diamond cubic silicon (#227), Zr interstitial (Zr_i), charge +1, spin 3/2, about Td symmetry, nucleus: Zr with 10 Si at 2.52 to 2.81 Å, part of the defect and with the most spin by r2SCAN on HSE06 geometries (remark: hardly checked against measurements for such a metal; much of the isotropic part may be the PAW potential's error; the isotropic part is numerically unsure by about 3 MHz; the orbital term is left out, and may be large; the isotropic part lacks core polarization; in a test radical the isotropic part was over 25% off the all-electron value) → ⁹¹Zr Fermi contact term A_iso 5.23 MHz
hydroxylated monoclinic HfO2(001), with 7.6 bridging OH per nm², band of the bend of OH bonded to two Hf (the 3rd highest in wavenumber of 3 such; 2 modes per cell) at the reacting site before the step O-H* + SiMe3(NMe2) → O-SiMe3* + HNMe2, 1.1 nm² cell by DFT (PBEsol) (remark: not checked against measurements; less sure, as it couples to atoms that were held) → infrared intensity I⊥ (per cell, field perpendicular to the surface plane) 46 km/mol